Calculated properties

compound & symmetry & case & theory & remark & result \\
\hline
Ga$_{4}$Sr$_{3}$O$_{9}$ & Cmm2, No. 35 & - & r²SCAN0 & - & volume 14.3 Å³ per atom \\
TiLaOSe$_{2}$ & C2/m, No. 12 & - & r2SCAN & - & ρ 6.04 g/cc; formation energy ΔE$_{cp}$ relative to the most competing phases 18 meV atom⁻¹; cohesion energy 5.74 eV/atom \\
pyrochlore samarium stannate & - & - & HSE06 & 4f levels left out & theoretical energy gap 4.50 eV \\
monoclinic lanthanum orthophosphate & - & wavelength: 193, thickness: 1000, diameter: 30, bias: 2, gap: HSE06, bands: hse06 & a photodiode's simulation (drift-diffusion, with HSE06's gap and carriers and r²SCAN's spectrum) & - & QE at 193 nm 0.00 %; efficiency-bandwidth product 0.00 GHz \\
Cu2BeGeS4 & I-42m & - & strained cells' levels (r²SCAN, without spin-orbit coupling) & - & electron deformation potential 4.5 eV \\
GaAsSe$_{3}$ & Cmc2$_{1}$, No. 36 & - & HSE06+D3 & - & theoretical energy gap 0.83 eV \\
Mo$_{4}$Gd$_{4}$O$_{11}$ & Pbam, No. 55 & - & r²SCAN, with PBEsol+U's ε∞ & - & highest zone-centre phonon wavenumber with the longitudinal-optical (LO) correction 699 1/cm; maximum refractive index n over all polarization directions 3.55 \\
Pt$_{7}$Ca$_{3}$Si$_{4}$ & C2/m, No. 12 & compare: mixture & LDA & - & volume in the local-density approximation 16.20 Å³ per atom; LDA-calculated formation enthalpy ΔH$_{f}$ at 0 K -1.005 eV/atom \\